We ran r2SCAN+rVV10 on the Ag/o-Hf0.5Zr0.5O2/Ag stack in short circuit ((001)-oriented Pca2_1 film, (111)-oriented metal) (monodomain ordered-alloy ferroelectric 8 cation layers thick, fcc Ag constrained to its in-plane lattice, abrupt interfaces, polarization with respect to Fm-3m fluorite) (remark: this method missed its lab check; includes any change in the interface's bonding) and found that its ΔφBn on switching P from pointing toward the electrode to pointing away from it is -0.23 eV, its electron barrier for polarization away from the electrode minus that for polarization toward it, with the difference scaled to a thick film is -0.21 eV and its effective charge-screening length l_eff is -0.017 Å.

When a shorted TiC/BaTiO3/TiC ferroelectric capacitor (tetragonal P4mm film, all layers (001)-oriented) (17 cation planes thick, ending in BaO, rock-salt TiC strained to fit the film, abrupt single-domain model) is calculated with TASK on r2SCAN+rVV10 geometries (remark: the same calculation in r2SCAN+rVV10 missed its lab check; the electrode is strained by up to 8.2%; carriers spilled into the film in r2SCAN+rVV10, so barriers and fields reflect a pinned band edge, not the interface; includes any change in the interface's bonding), the ΔφBn on switching P from pointing toward the electrode to pointing away from it is -0.32 eV.

When a wurtzite Al0.67Sc0.33N(0001) thin-film capacitor with its top and bottom Pt(110) electrodes shorted together (8 cation layers thick, ordered alloy with minority cations in zigzag chains, fcc Pt strained to match the film, abrupt interfaces, single domain) is calculated with PBEsol with a finer k-mesh on r2SCAN+rVV10 geometries (remark: the same calculation in r2SCAN+rVV10 missed its lab check; the electrode is strained by up to 6.5%; includes any change in the interface's bonding), the ΔφBn on switching P from pointing toward the electrode to pointing away from it is 0.15 eV.

When a wurtzite AlN(0001) thin-film capacitor with its top and bottom Pt(111) electrodes shorted together (tFE = 6 cation layers, Pt (FCC) strained to match the FE, single domain, abrupt metal/FE interfaces) is calculated with PBEsol with a finer k-mesh on r2SCAN+rVV10 geometries (remark: the same calculation in r2SCAN+rVV10 missed its lab check; the film is so thin that its interfaces distort its middle; an electrode reconstructed; includes any change in the interface's bonding), the ΔφBn on switching P from pointing toward the electrode to pointing away from it is -0.04 eV.

When a shorted capacitor of tetragonal (P4mm) BaTiO3 (001) between Pt(001) electrodes (17 cation planes thick, ending in TiO2, at -1% biaxial strain, fcc Pt strained to fit the film, abrupt single-domain model) is calculated with spin-polarized r2SCAN+rVV10 on geometries relaxed without spin (remark: the same calculation in r2SCAN+rVV10 missed its lab check; sensitive to the k-mesh; carriers spilled into the film in r2SCAN+rVV10, so barriers and fields reflect a pinned band edge, not the interface; includes any change in the interface's bonding), the ΔφBn on switching P from pointing toward the electrode to pointing away from it is 0.77 eV.

We ran PBEsol on r2SCAN+rVV10 geometries on the Mo/o-Hf0.5Zr0.5O2/Mo stack in short circuit ((001)-oriented Pca2_1 film, (110)-oriented metal) (thickness 10 cation planes, chemically ordered alloy, bcc-Mo strained in plane to the ferroelectric, atomically sharp interfaces, monodomain, polarization with respect to the cubic fluorite phase) (remark: the same calculation in r2SCAN+rVV10 missed its lab check; includes any change in the interface's bonding) and found that its ΔφBn on switching P from pointing toward the electrode to pointing away from it is 0.19 eV.

When a ferroelectric Pca2_1 Hf0.5Zr0.5O2(001) film sandwiched between C-terminated TiC(111) electrodes under short-circuit conditions (8 cation planes thick, ordered alloy, rock-salt TiC strained to fit the film, single domain, polarization counted from cubic fluorite) is calculated with LDA on r2SCAN+rVV10 geometries (remark: the same calculation in r2SCAN+rVV10 missed its lab check; an electrode reconstructed; an interface reacted; includes any change in the interface's bonding), the ΔφBn on switching P from pointing toward the electrode to pointing away from it is -0.20 eV.

When a capacitor at V = 0 (film: wurtzite Al0.67Sc0.33N (0001), both electrodes: TiN (111) with Ti termination) (8 cation planes thick, ordered alloy with zigzag chains of the rarer cation, rock-salt TiN strained to fit the film, abrupt single-domain model, with 2/3 N added for each outermost cation at its top interface, at the bottom electrode) is calculated with TASK on r2SCAN+rVV10 geometries (remark: the same calculation in r2SCAN+rVV10 missed its lab check; the electrode is strained by up to 5.6%; an electrode reconstructed; includes any change in the interface's bonding), the ΔφBn on switching P from pointing toward the electrode to pointing away from it is -1.21 eV.